First-principles data

HSE06 run on cubic Hf4Au4InGa3 (No. 215), at 2 GPa finished: atomic volume = 20.4 Å3/atom
PBEsol run on K2TlCl3 (Immm), +0.5% biaxial strain in the (100) plane finished: atomic volume = 31.0 Å3/atom